First-principles data

| Crystal | System | Method | Remark | Result |
|---|---|---|---|---|
| dissociation of adsorbed MoI₂ into adsorbed MoI and I on O-precovered Mo(110) (6.2 O atoms per nm²) | 1.12 nm² cell | rev-vdW-DF2 | this method missed its lab check on clean surfaces' barriers; the layer rearranges into a higher form than its reference, and a lower one may exist | E_TS − E_IS, with the adsorbed reactant as initial state 0.44 eV; reverse reaction barrier with respect to separately adsorbed products 0.07 eV; TS energy shift, covered minus clean surface, gas-referenced 1.22 eV |
| reaction Ru(Me-amd)2(CO)2* → Ru(Me-amd)2(CO)* + CO* on Ru(0001) precovered with 10.1 H per nm² | 1.59 nm² cell, Me-amd: N,N'-dimethylacetamidinate | r2SCAN+rVV10//rev-vdW-DF2 | the same calculation in rev-vdW-DF2 missed its lab check on clean surfaces' barriers; the search may have missed a lower arrangement of the layer | E_TS − E_IS, with the adsorbed reactant as initial state 0.33 eV |